{"formula": "Hf₆VAs₂", "sg": "P31m, trigonal", "case": "Zr_Hf center (12-fold site), 1 in 18", "xc": "PET-MAD-S 1.6 (machine-learned potential)", "ΔE_sub [eV]": 0.0}
{"formula": "FePd₉Ag₂", "sg": "P4/mmm, tetragonal", "case": "In_Ag center, 1 in 4", "xc": "mBEEF", "density of electronic states g(E) within roughly 0.4 eV on either side of the Fermi level [states/eV per atom]": 0.793, "electron spin polarization in an energy window around E_F [%]": -26.42, "net spin magnetization integrated over the cell [μB]": 10.98, "highest spin magnetic moment among all atomic sites [μB]": 3.531}
{"formula": "Sr₅Pd₂Ag", "sg": "Fmmm, orthorhombic", "case": "Srᵢ⁰ center, 32-atom cell", "xc": "r2SCAN", "density of electronic states g(E) within roughly 0.4 eV on either side of the Fermi level [states/eV per atom]": 0.609}
{"formula": "SnSb₃ (101̄1)", "sg": "R3̄m, rhombohedral", "case": "12.3 Å film", "xc": "HSE06", "remark": "doubtful: it includes the strain energy of another functional's geometry", "surface energy per unit area [J m-2]": 0.3}